First-principles data

InAl2P2As (I-4m2); SevenNet-l3i5 (machine-learned potential); G_Hill: 35.30 GPa; VRH-averaged elastic modulus E: 90.56 GPa; C11: 123.8 GPa; C12: 30.43 GPa; C13: 52.96 GPa; C33: 104.6 GPa
Na2RaSnSe4 (I-42m); PET-MAD-S 1.6 (machine-learned potential); G_Hill: 9.93 GPa; VRH-averaged elastic modulus E: 26.45 GPa; C11: 51.24 GPa; C12: 15.35 GPa; C13: 17.55 GPa; C33: 34.95 GPa
Pb7S6Te (R-3m); DFT (LDA); G_Hill: 36.18 GPa; VRH-averaged elastic modulus E: 90.98 GPa; C11: 108.7 GPa; C12: 31.94 GPa
Ba4TeSeH4 (Cmmm); PET-MAD-S 1.6+D3(BJ) (machine-learned potential); G_Hill: 20.97 GPa; VRH-averaged elastic modulus E: 52.19 GPa; max. Γ phonon freq. (computed cell): 920.1 cm⁻¹; mixing energy relative to Ba2TeH2 and Ba2SeH2 in the I4/mmm structure: 11.03 meV per atom; Hill-averaged Poisson ratio: 0.244; speed of sound (longitudinal, polycrystalline): 3.514 km/s
Sr2P2O7 (C2/m); SevenNet-0+D3(BJ) (machine-learned potential); G_Hill: 22.97 GPa; VRH-averaged elastic modulus E: 62.80 GPa; Hill-averaged Poisson ratio: 0.367; speed of sound (longitudinal, polycrystalline): 5.540 km/s; polycrystalline transverse sound velocity: 2.541 km/s; Debye temperature from elastic constants: 347.1 K
Ag2GaAl4 (R-3m); SevenNet-0 (machine-learned potential); G_Hill: 15.82 GPa; VRH-averaged elastic modulus E: 44.40 GPa; C11: 89.44 GPa; C12: 61.92 GPa; C13: 71.62 GPa; C33: 115.2 GPa
Mg2NiCu (Fm-3m); MACE-MPA-0 (machine-learned potential); G_Hill: 28.85 GPa; VRH-averaged elastic modulus E: 76.47 GPa; C11: 86.44 GPa; C12: 66.20 GPa; C44: 56.21 GPa; Hill-averaged Poisson ratio: 0.325
Ca4H2F2BrCl3 (Fmm2); HSE06+D3(BJ); G_Hill: 28.74 GPa; VRH-averaged elastic modulus E: 72.42 GPa; max. Γ phonon freq. (computed cell): 1046 cm⁻¹; mixing energy relative to Ca2HFBr2 and Ca2HFCl2 in the P-4m2 structure: 6.791 meV per atom; Hill-averaged Poisson ratio: 0.260
NbV3O10 (P1); SevenNet-0+D3(BJ) (machine-learned potential); G_Hill: 48.05 GPa; VRH-averaged elastic modulus E: 123.2 GPa; max. Γ phonon freq. (computed cell): 903.0 cm⁻¹; mixing energy relative to Nb2O5 and V2O5 in the C2/c structure: 5.878 meV per atom; Hill-averaged Poisson ratio: 0.282; speed of sound (longitudinal, polycrystalline): 5.994 km/s
ordered CsZn0.25Cd0.75As (I-42m); DFT-PBEsol; G_Hill: 14.08 GPa; VRH-averaged elastic modulus E: 34.45 GPa; max. Γ phonon freq. (computed cell): 176.1 cm⁻¹; mixing energy relative to CsCdAs and CsZnAs in the P4/nmm structure: 8.933 meV per atom; Hill-averaged Poisson ratio: 0.223; speed of sound (longitudinal, polycrystalline): 2.630 km/s
Fe13In3 (Amm2); PET-OMat-S (machine-learned potential); G_Hill: 46.19 GPa; VRH-averaged elastic modulus E: 123.0 GPa; max. Γ phonon freq. (computed cell): 291.0 cm⁻¹; Hill-averaged Poisson ratio: 0.332; speed of sound (longitudinal, polycrystalline): 4.696 km/s; polycrystalline transverse sound velocity: 2.357 km/s
Hf8Ti4OsRu3 (I4/mmm); SevenNet-l3i5 (machine-learned potential); G_Hill: 22.04 GPa; VRH-averaged elastic modulus E: 62.85 GPa; max. Γ phonon freq. (computed cell): 180.5 cm⁻¹; Hill-averaged Poisson ratio: 0.426; speed of sound (longitudinal, polycrystalline): 3.771 km/s; polycrystalline transverse sound velocity: 1.357 km/s
Ni2CuAl (R-3m); MACE-MPA-0 (machine-learned potential); G_Hill: 65.78 GPa; VRH-averaged elastic modulus E: 173.2 GPa; C11: 261.8 GPa; C12: 117.2 GPa; C13: 91.11 GPa; C33: 292.7 GPa
In3Ga3P2Sb3As (P1); MACE-MPA-0+D3(BJ) (machine-learned potential); G_Hill: 24.31 GPa; VRH-averaged elastic modulus E: 64.03 GPa; max. Γ phonon freq. (computed cell): 315.8 cm⁻¹; mixing energy relative to In3Ga3P2Sb4 and In3Ga3P2As4 in the C222 structure: 5.423 meV per atom; Hill-averaged Poisson ratio: 0.317; calculated Vickers hardness (empirical relation): 3.671 GPa
ordered ZrSe0.5Te0.75S0.75 (Cm); r2SCAN+D3(BJ); G_Hill: 19.68 GPa; VRH-averaged elastic modulus E: 47.69 GPa; mixing energy relative to Zr2SeTe3 and Zr2SeS3 in the Pm structure: 14.68 meV per atom; Hill-averaged Poisson ratio: 0.212
ordered Mg0.2Cd0.4Zn0.4S (Cm); PET-MAD-S 1.6 (machine-learned potential); G_Hill: 22.77 GPa; VRH-averaged elastic modulus E: 61.17 GPa; Hill-averaged Poisson ratio: 0.343; speed of sound (longitudinal, polycrystalline): 4.868 km/s; polycrystalline transverse sound velocity: 2.381 km/s; Debye temperature from elastic constants: 282.8 K
Be2SbN3 (Cmc2_1); PET-OMat-S (machine-learned potential); G_Hill: 121.3 GPa; VRH-averaged elastic modulus E: 291.2 GPa; Hill-averaged Poisson ratio: 0.200; speed of sound (longitudinal, polycrystalline): 7.964 km/s; polycrystalline transverse sound velocity: 4.876 km/s; Debye temperature from elastic constants: 747.4 K
Fe3Co8NiPd (Cm); SevenNet-0 (machine-learned potential); G_Hill: 64.51 GPa; VRH-averaged elastic modulus E: 173.3 GPa; max. Γ phonon freq. (computed cell): 274.0 cm⁻¹; mixing energy relative to Fe3Co8Ni2 and Fe3Co8Pd2 in the C2/m structure: 6.688 meV per atom; Hill-averaged Poisson ratio: 0.343; speed of sound (longitudinal, polycrystalline): 5.465 km/s
VWMoPd (I4mm); PET-MAD-S 1.6 (machine-learned potential); G_Hill: 68.74 GPa; VRH-averaged elastic modulus E: 185.6 GPa; max. Γ phonon freq. (computed cell): 266.2 cm⁻¹; mixing energy relative to V2MoPd and W2MoPd in the P4/nmm structure: 16.04 meV per atom; Hill-averaged Poisson ratio: 0.350; speed of sound (longitudinal, polycrystalline): 4.973 km/s
CoAu3Al6 (P3m1); MACE-MPA-0 (machine-learned potential); G_Hill: 43.13 GPa; VRH-averaged elastic modulus E: 115.7 GPa; C11: 185.7 GPa; C12: 102.5 GPa; C13: 85.04 GPa; C33: 176.1 GPa
Ti4CrAlN2 (P-6m2); PET-OMat-S (machine-learned potential); G_Hill: 38.01 GPa; VRH-averaged elastic modulus E: 105.9 GPa; C11: 209.9 GPa; C12: 157.1 GPa; C13: 112.6 GPa; C33: 298.7 GPa
Ag3BrI2 (Imm2); PET-OMAD-S (machine-learned potential); G_Hill: 4.25 GPa; VRH-averaged elastic modulus E: 12.22 GPa; Hill-averaged Poisson ratio: 0.437; speed of sound (longitudinal, polycrystalline): 2.589 km/s; polycrystalline transverse sound velocity: 0.866 km/s; Debye temperature from elastic constants: 92.31 K
Lu2NbVO8 (I-4m2); MACE-MPA-0 (machine-learned potential); G_Hill: 39.73 GPa; VRH-averaged elastic modulus E: 109.2 GPa; max. Γ phonon freq. (computed cell): 892.0 cm⁻¹; mixing energy relative to LuVO4 and LuNbO4 in the I41/amd structure: 3.951 meV per atom; Hill-averaged Poisson ratio: 0.374; speed of sound (longitudinal, polycrystalline): 5.631 km/s
NiAuSn6 (R-3); PET-OMat-S (machine-learned potential); G_Hill: 16.49 GPa; VRH-averaged elastic modulus E: 45.15 GPa; C11: 88.63 GPa; C12: 58.44 GPa; C13: 44.28 GPa; C33: 63.38 GPa